Computed values

Formula	Space group	Theory	Remark	Formation energy referenced to the P-3m1 phases of Ba3SrTa2O9 and Ba3SrNb2O9 [meV/atom]
Ba3SrTaNbO9	No. 156	LDA	doubtful: it includes the strain energy of another functional's geometry	-0.043